Calculated properties

With rev-vdW-DF2, we obtain for tetragonal Au4ScZr3 [I4mm, tetragonal] (remark: doubtful: it includes the strain energy of another functional's geometry) an enthalpy of mixing ΔH_mix from the P4/nmm end members ZrAu and ScAu of 10.41 meV atom⁻¹.